Computed values

We ran MACE-MPA-0 (machine-learned potential) on Pb4CdSe5 (I4/mmm) and found that its E_f is -0.5 eV atom⁻¹. We ran PBEsol+DMFT on TiRhCoSn (R3m) and found that its maximum PM-phase persistent d-shell moment is 1.044 μ_B and its highest instantaneous on-site magnetic moment of the d electrons is 1.581 μ_B. When HfTe (I41md) is calculated with DFT (PBEsol), the mean atomic volume is 23 Å³ per atom. We ran r2SCAN meta-GGA on Ca2PdAu3In2 (P3m1) (+2% biaxial strain parallel to (0001)) and found that its calculated VBM–CBM gap is 0.0 eV.